Calculated properties

HSEsol run on WMo3O12 (Pm), N substituting for O (site 10 of 12), 4.17% N finished: calculated occupied-unoccupied gap = 1.720 eV, M_tot per cell = 1 μB, maximum spin magnetic moment on a single atom = 0.691 μB
rVV10 run on Hf₃Ti₃N₄O₆ (No. 38), chlorine atom occupying an oxygen lattice site (next to 4 Ti), doped with 16.7% chlorine finished: calculated occupied-unoccupied gap = 0.440 eV
DFT-PBEsol run on Ag₄Bi₄Se₇S (No. 160), neutral silver vacancy (next to 1 S and 5 Se), 32-atom simulation cell finished: calculated occupied-unoccupied gap = 0.000 eV
r2SCAN0 run on MgSn₃Zn₂O₆ (No. 6), neutral oxygen vacancy (next to 3 Sn and 1 Zn), 24-atom simulation cell (remark: doubtful: the step to a band edge, which was taken from another method's bands, may not hold here) finished: calculated occupied-unoccupied gap = 0.000 eV
rev-vdW-DF2 run on BP (No. 194) finished: calculated occupied-unoccupied gap = 0.000 eV
DFT-PBEsol run on Nb₂OC (No. 44), neutral oxygen vacancy, 36-atom simulation cell finished: calculated occupied-unoccupied gap = 0.000 eV
HSE03 run on Bi2Sb2S3Te3, Ti substituting for Sb (6-fold site) in a sheet, 1 in 4 finished: calculated occupied-unoccupied gap = 1.034 eV, maximum spin magnetic moment on a single atom = 0.848 μB
PBE0 run on MgTiGeO₅ (No. 38), copper atom occupying a magnesium lattice site (site 2 of 2), 1 in every 6 substituted finished: calculated occupied-unoccupied gap = 4.405 eV, M_tot per cell = 1 μB, maximum spin magnetic moment on a single atom = 0.745 μB
DFT-PBEsol run on Ca3GeO (Imma) finished: calculated occupied-unoccupied gap = 0.042 eV
r2SCANh run on In₃P₂Sb (No. 156) finished: calculated occupied-unoccupied gap = 0.199 eV
DFT-PBE run on GaAl₄As₃Sb₂ (No. 8), tin atom occupying an aluminum lattice site (site 4 of 4), 1 in every 12 substituted finished: calculated occupied-unoccupied gap = 0.000 eV
DFT (LDA) run on W₃MoS₄Se₄ (No. 25), neutral antisite selenium on the tungsten sublattice (site 3 of 3), 24-atom simulation cell finished: calculated occupied-unoccupied gap = 0.000 eV